[B3LYP-D4/C-PCM] wet-etch step in which H3PO4 in water breaks the Zr-O bond of the ZrO2 cluster model Zr(OH)3-OZr(OH)3, 1 explicit waters added, 1 mol/L etchant, incoming group attaches to the metal first (remark: this method missed its lab check; the metal has fewer neighbors than in many solids, so may react far more easily than its film; the metal may hold too few waters; ωB97M-V's barriers on metals are below measured ones; forms with a further bridge, which can be much lower, were left out): Gibbs free energy increase at 25 °C between the two points that define the ωB97M-V barrier = 48.9 kJ mol⁻¹
[B3LYP-D4/C-PCM] wet-etch step in which H3PO4 in water breaks the Al-As bond of the AlAs cluster model Al(OH)2(H2O)-AsH2, 3 additional explicit water molecules, 1 M etchant, pathway in which the metal first binds the incoming group (remark: this method missed its lab check; the metal has fewer neighbors than in many solids, so may react far more easily than its film; the metal may hold too few waters; ωB97M-V's barriers on metals are below measured ones): Gibbs free energy increase at 25 °C between the two points that define the ωB97M-V barrier = 32.2 kJ mol⁻¹
[B3LYP-D4/C-PCM] aqueous-phase oxidation by H2O2 of the Si-H bond in silicon modeled as a Si(SiH3)3-H cluster, one-step oxidation, [etchant] = 1 M, 6 extra explicit H2O (remark: this method missed its lab check): Gibbs free energy increase at 25 °C between the two points that define the ωB97M-V barrier = 138.4 kJ mol⁻¹
[B3LYP-D4/C-PCM] H3PO4-aided water attack on the Si–H bond of Si(OSiH3)(SiH3)2–H in aqueous solution, modelling the native oxide of silicon, associative pathway, 3 additional explicit waters, etchant concentration 1 mol/L (remark: this method missed its lab check): Gibbs free energy increase at 25 °C between the two points that define the ωB97M-V barrier = 111.8 kJ mol⁻¹
[B3LYP-D4/C-PCM] F⁻-mediated oxidation of the Si-Si linkage of cluster SiH(SiH3)F-SiH3 (silicon model) by H2O2 in H2O, 3 more explicit waters, c(etchant) = 1 mol/L, etchant preassembled, oxidation in multiple steps (remark: this method missed its lab check): Gibbs free energy increase at 25 °C between the two points that define the ωB97M-V barrier = 32.5 kJ mol⁻¹
[B3LYP-D4/C-PCM] GeH2(GeH3)-GeH3 + F⁻ reaction in water (Ge-Ge cleavage, Ge cluster model), no further explicit waters, etchant at 1 mol/L, direct path with no adduct (remark: this method missed its lab check; rough, as its top isn't a saddle; with so few waters the barrier may be far off; ωB97M-V's barriers for Ge and SiGe are far above those from measured etch rates): Gibbs free energy increase at 25 °C between the two points that define the ωB97M-V barrier = 79.2 kJ mol⁻¹
[B3LYP-D4/C-PCM] aqueous reaction of HF2⁻ and NH4⁺ with Si(NH2)2(OH)-N(SiH3)2 (a model cluster for Si3N4) that breaks the Si–N bond, 1 M pre-complexed etchant, +3 explicit H2O, associative route (remark: this method missed its lab check; probably overstates the barrier, as another protonated group would leave first; another path, with a much lower barrier, may be taken instead; ωB97M-V's Si-N barriers are far below those from measured etch rates): Gibbs free energy increase at 25 °C between the two points that define the ωB97M-V barrier = 72.4 kJ mol⁻¹
[B3LYP-D4/C-PCM] wet-etch step in which aqueous HF2⁻ breaks the Si-Ge bond of the SiGe cluster model SiH2(GeH3)-GeH3, associative pathway, 2 additional explicit waters, etchant concentration 1 mol/L (remark: this method missed its lab check; ωB97M-V's barriers for Ge and SiGe are far above those from measured etch rates): Gibbs free energy increase at 25 °C between the two points that define the ωB97M-V barrier = 102.9 kJ mol⁻¹
[B3LYP-D4/C-PCM] the aqueous cleavage of the Si-O bond of Si(OH)3-OH by F⁻, 1 further explicit water, etchant at 1 mol/L, associative path (remark: this method missed its lab check; with so few waters the barrier may be far off): Gibbs free energy increase at 25 °C between the two points that define the ωB97M-V barrier = 71.2 kJ mol⁻¹
[B3LYP-D4/C-PCM] wet-etch step in which H3PO4 in water breaks the In-O bond of the In2O3 cluster model InF2(H2O)-OIn(OH)2(H2O), 3 additional explicit water molecules, 1 M etchant, pathway in which the metal first binds the incoming group (remark: this method missed its lab check; the metal has fewer neighbors than in many solids, so may react far more easily than its film; the metal may hold too few waters; ωB97M-V's barriers on metals are below measured ones; forms with a further bridge, which can be much lower, were left out): Gibbs free energy increase at 25 °C between the two points that define the ωB97M-V barrier = 30.4 kJ mol⁻¹
[B3LYP-D4/C-PCM] wet chemical oxidation of the Ga-P bond in GaP (cluster model Ga(OH)2(H2O)-PH2) by aqueous H2O2, 6 more waters included explicitly, 1 mol dm⁻³ etchant, oxidation proceeds stepwise (remark: this method missed its lab check; the metal has fewer neighbors than in many solids, so may react far more easily than its film; the metal may hold too few waters; ωB97M-V's barriers on metals are below measured ones): Gibbs free energy increase at 25 °C between the two points that define the ωB97M-V barrier = 74.2 kJ mol⁻¹
[B3LYP-D4/C-PCM] wet-etch reaction in which aqueous OH⁻ breaks the Si-Si bond of silicon modeled as a SiH2(SiH3)-SiH3 cluster, microsolvated with 1 extra H2O, 1 mol·L⁻¹ etchant, associative (via adduct) (remark: this method missed its lab check; the vibrations don't confirm a saddle; with so few waters the barrier may be far off): Gibbs free energy increase at 25 °C between the two points that define the ωB97M-V barrier = 40.5 kJ mol⁻¹
[B3LYP-D4/C-PCM] aqueous cleavage of the Ti-N bond of Ti(NH2)3-NHTi(NH2)3 (a cluster model of a nitrogen-rich nitride of Ti) by OH⁻, extra explicit H2O: 3, etchant: 1 mol/L, reaction type: hydrolysis (remark: this method missed its lab check; the metal has fewer neighbors than in many solids, so may react far more easily than its film; the metal may hold too few waters; ωB97M-V's barriers on metals are below measured ones; forms with a further bridge, which can be much lower, were left out): Gibbs free energy increase at 25 °C between the two points that define the ωB97M-V barrier = 29.3 kJ mol⁻¹
[B3LYP-D4/C-PCM] aqueous cleavage of the Si-O bond of Si(CH2NH2)(OH)2-OSiH3 (a cluster model of a low-k film or a silane's monolayer) by H3PO4, associative pathway, 3 additional explicit waters, etchant concentration 1 mol/L (remark: this method missed its lab check): Gibbs free energy increase at 25 °C between the two points that define the ωB97M-V barrier = 65.9 kJ mol⁻¹
[B3LYP-D4/C-PCM] hydrated HF and H3O⁺ cleaving the Ge-Ge bond of Ge(GeH3)2(OH)-GeH3, a cluster model of Ge, 1 M pre-complexed etchant, +3 explicit H2O, associative route (remark: this method missed its lab check; ωB97M-V's barriers for Ge and SiGe are far above those from measured etch rates): Gibbs free energy increase at 25 °C between the two points that define the ωB97M-V barrier = 144.7 kJ mol⁻¹
[B3LYP-D4/C-PCM] Al-P bond breaking by H2O in the water-solvated Al(OH)2(H2O)-PH2 cluster model of AlP, hydrolytic cleavage in neat water with 3 additional explicit waters (remark: this method missed its lab check; the metal has fewer neighbors than in many solids, so may react far more easily than its film; the metal may hold too few waters; ωB97M-V's barriers on metals are below measured ones): Gibbs free energy increase at 25 °C between the two points that define the ωB97M-V barrier = 61.5 kJ mol⁻¹
[B3LYP-D4/C-PCM] aqueous-phase hydrolysis of the Si-O linkage by H3O⁺ in the SiH(GeH3)2-OH cluster representing SiGe, associative pathway, 3 additional explicit waters, etchant concentration 1 mol/L (remark: this method missed its lab check; probably too high, as the hydronium must stay beside the bond): Gibbs free energy increase at 25 °C between the two points that define the ωB97M-V barrier = 59.7 kJ mol⁻¹